{"formula": "Mo(NH3)(CO) adsorbed on Mo/N-terminated β-Mo2N(001)", "xc": "rev-vdW-DF2", "net charge of the adsorbed species by Bader analysis [e]": -0.02, "work function shift on adsorption at 1 adsorbate per 1.08 nm² [eV]": -0.65, "harmonic ν_max of the adsorbate [1/cm]": 3438}
{"formula": "CoSi₂(111) (bare, Si-Co-Si termination)", "case": "Si atom (in SiH3; bonded to 3 H, and to Co and Si of the surface) of reacted SiH3Cl (split into SiH3 (on Co and Si) and Cl (on Co and Si)), surface concentration Γ = 0.91 nm⁻²", "xc": "PBEsol ΔSCF on r2SCAN+rVV10 geometries", "remark": "its lab check passed, but had no case like this; other products may be lower", "Si 2p3/2 core-electron binding energy (CEBE) from E_F on a scale anchored to one measured line [eV]": 99.98, "binding energy offset of the silicon 2p3/2 photoemission peak from the substrate's own peak [eV]": 0.41}
{"formula": "B in place of one Cu atom 2.1 Å below the Cu(111) surface", "xc": "r2SCAN+rVV10 on rescaled rev-vdW-DF2 geometries", "remark": "the same calculation in rev-vdW-DF2 missed its lab check on pure metals", "energy change on replacing one copper atom with boron drawn from gaseous BH₃ less 3/2 H₂, the removed atom going to solid copper [eV]": 0.77, "solute segregation energy (zero at the corresponding site 4.1 Å deep, negative where this site is more stable) [eV]": 0.01}
{"formula": "Ge–Si bond oxidation by H₂O₂ in aqueous solution for the Ge(OSiH₃)(SiH₃)₂-SiH₃ cluster model of SiGe beneath its native oxide", "case": "stepwise oxidative pathway, 1 M etchant, 3 added explicit waters", "xc": "r2SCAN-D4/SMD//B3LYP-D4", "remark": "this method missed its lab check; in ωB97M-V/SMD it lies below a neighboring minimum, so is no barrier from that side", "Gibbs energy of activation for TS1 measured from the separated reactants (Si-O formation and H transfer, 25 °C) [kJ/mol]": 55.7}
{"formula": "SiFCH₃(ads) → SiCH₃(ads) + F(ads) on the Ru(0001) surface", "xc": "optB88-vdW//rev-vdW-DF2", "remark": "the same calculation in rev-vdW-DF2 missed its lab check", "E_a from the adsorbed reactant [eV]": 0.84}
{"formula": "+2 charged peroxide defect (self-trapped holes) in amorphous Ga₂O₃", "case": "location: within a few Å of O (VBM site), original bonds: Ga 1.78 Å, Ga 1.92 Å, Ga 1.94 Å, Fermi level: CBM, reference: defect-free film", "xc": "HSE06", "remark": "a learned potential made the glass; not checked against measurements, and a related check on crystals missed; one site in one model", "E^f (q = +2) [eV]": 4.47}
{"formula": "CH3 adsorbed on Si-terminated ZrSi2(021) (axes c < a < b)", "xc": "rev-vdW-DF2", "remark": "this method missed its lab check", "ΔE_ads (negative for stable adsorption) [eV]": -2.82, "formation energy with CH₄(g) and H₂(g) as reference states [eV]": -0.36}
{"formula": "the gas-phase abstraction Ru(PhEt)(chd) + OH → Ru(cyclo[C(CHCH3)CHCHCHCHCH])(chd) + H2O", "case": "PhEt: ethylbenzene, chd: 1,3-cyclohexadiene", "xc": "ωB97X-D3(BJ)", "R_C–H (reacting bond in reactant 1) [Å]": 1.10, "MBO(C–H) for the reacting bond in the first reactant": 0.94, "Hirshfeld atomic charge on ruthenium in reactant 1 [e]": 0.32, "C Hirshfeld charge (reaction site, first reactant) [e]": -0.07}
{"formula": "underdense amorphous InGaZnO₄ of density 5.53 g/cm³", "case": "Ga atom (bonded to 5 O; to 4 O without the defect; 2.44 Å from the defect) at interstitial H (charge +1; as a hydroxyl; nearest metals Ga at 2.4 Å, In at 2.7 Å, Ga at 2.8 Å, Zn at 2.9 Å and In at 3.5 Å)", "xc": "LAK on r2SCAN geometries", "remark": "such values missed their lab check; a learned potential made the glass", "C_Q (e²qQ/h) of ⁷¹Ga [MHz]": 32.9}
{"formula": "amorphous In-Ga-Zn oxide (In:Ga:Zn = 1:2:1)", "case": "Ga atom (bonded to 4 O; 3.16 Å from the defect) at an O vacancy (charge +2; the missing O was bonded to 2 In and 1 Ga; nearest metals In at 2.4 Å, Ga at 2.6 Å, Ga at 2.8 Å, In at 3.0 Å and Ga at 3.2 Å)", "xc": "r²SCAN", "remark": "such values missed their lab check; a learned potential made the glass", "C_Q (e²qQ/h) of ⁷¹Ga [MHz]": -9.4, "asymmetry parameter of the nuclear quadrupole interaction": 0.80}
{"formula": "surface reaction Al(CH₂CHCH₂)(C₂H₅)_ads → Al(C₂H₅)_ads + CH₂CHCH₂_ads at the Al/Rh-terminated (110) surface of RhAl", "xc": "optB88-vdW//rev-vdW-DF2", "remark": "this method puts whole depositions too far uphill; a bond is so stretched that an adsorbate may be little more than its pieces", "reaction energy relative to isolated adsorbed species, without coadsorbate interactions [eV]": -0.36}
{"formula": "surface-bound CH₃CH₂CH₂CH₃ on silicon-terminated C54-TiSi₂(111)", "xc": "r2SCAN+rVV10//rev-vdW-DF2", "remark": "the same calculation in rev-vdW-DF2 missed its lab check", "ΔE_ads (negative for stable adsorption) [eV]": -0.37, "formation energy with CH₄(g) and H₂(g) as reference states [eV]": 1.85}
{"formula": "adsorbed Ru cluster of size n = 6 on Ti(0001)", "case": "most stable configuration found, no reaction with the surface", "xc": "r2SCAN+rVV10", "remark": "this method missed its lab check; the slab's magnetism may be an artefact", "binding energy per atom relative to isolated adatoms (positive = bound) [eV]": 0.22, "formation energy per atom relative to the bulk metal [eV]": -0.01, "mean adsorption energy per atom relative to free atoms (positive = exothermic) [eV]": 6.68, "fragmentation energy, N → 4 + 2 atoms, both fragments adsorbed [eV]": 0.42, "fragmentation energy, N → 3 + 3 atoms, both fragments adsorbed [eV]": 0.49}
{"formula": "gaseous InF3(thf)⁺", "case": "doublet, rearranged, cation of: trifluoro(tetrahydrofuran)indium", "xc": "ωB97X-D3(BJ)", "zero-point energy [eV]": 3.281}
{"formula": "sapphire (alumina)", "case": "vacancy–C complex (V(Al)–C(Al)), charge +2, spin 2, about C1 symmetry, nucleus: O with 4 Al at 1.86 to 2.06 Å, 2.41 Å from the atom with the most spin", "xc": "PBEsol on HSE06 geometries", "remark": "the ground state is unsure", "¹⁷O A_iso [MHz]": -4.28, "uniaxial hyperfine constant b of the oxygen-17 nucleus (A∥ = a + 2b) [MHz]": -7.46, "¹⁷O quadrupolar coupling constant C_Q [MHz]": -1.33, "local spin population from Voronoi analysis [electrons]": 0.194}
{"formula": "trisilylamine adsorbed on fluorinated monoclinic HfO2(001), with 7.6 bridging F per nm²", "case": "molecular adsorption, coverage 0.95 nm⁻²", "xc": "r2SCAN+rVV10", "remark": "one of several forms of this termination; the surface is metastable, as it has a lower form; at best metastable, as a reacted form is lower in r2SCAN+rVV10", "E_def,surf [eV]": 0.11, "adsorbate distortion energy [eV]": 0.11, "interaction energy between the deformed adsorbate and the deformed surface [eV]": -1.22, "nonlocal dispersion contribution to the adsorption energy [eV]": -0.46}